DFT results

compound & symmetry & system & experimental value & theory & remark & computed energy band gap [eV] \\
\hline
MgGa₂GeO₆ & C2/c & (010) surface plane, 10.4 Å slab & - & HSEsol & - & 3.63 \\
La₃CrAl₃Ge₂ & P-62m & (10-10) surface plane, 6.2 Å slab & - & GGA-PBEsol & - & 0.00 \\
Pd₇In & - & film, in (100) orientation,, ca. 8 Å thick, outermost indium exchanged for magnesium & - & HISS & - & 0.00 \\
Sn₃Ge₂S₅Se₅ & Cm & free-standing 2D crystal, 1 layer thick & - & PBEsol+D3(BJ) & - & 0.47 \\
ScPt₂Zn & I-4m2 & (100) surface plane, 5.7 Å slab & - & LDA & - & 0.00 \\
Ni₂V₂O₇ & C2/c & - & - & HSEsol & not the ground state & 3.29 \\
SrS₆ & C2/c & - & - & r²SCAN & - & 1.88 \\
Rb2CrCl4 & I4/mmm & (100) surface, 9.9 Å film & - & vdW-DF-cx & - & 0.00 \\
Ta2NbMo5 & I4/mmm & (100) surface, 4.5 Å film & - & HSE & - & 0.00 \\
β-PbO₂ & P4₂/mnm & (100) surface plane, 10.0 Å slab & bulk PbO2 (β, P42/mnm): optical gap 1.7 eV & GGA-PBEsol & - & 0.45 \\
InGaAs₂ & Pmc2₁ & - & Ga0.5In0.5As (alloy, F-43m): band gap 0.75 eV & HSE & - & 0.66 \\
NbIr₂Cu & - & film, in (100) orientation,, thickness ≈ 8 Å, indexed as {110} in the underlying tetragonal cell, Ag substituted for the outermost Cu & - & rev-vdW-DF2 & - & 0.00 \\
K₂AuI₃Br₂ & P-1 & - & - & HSE & - & 0.70 \\
Zr₂PdAl₃ & P6₃/mmc & (10-10) surface plane, 9.2 Å slab & - & HSEsol+SOC & - & 0.00 \\
AgCu₂Al & P4mm & (110) surface plane, 8.7 Å slab & - & r2SCAN+D3(BJ)+SOC & - & 0.00 \\
ZrSn₂S₅Se & Cm & free-standing 2D crystal, 2-layer stack & - & TASK & - & 1.27 \\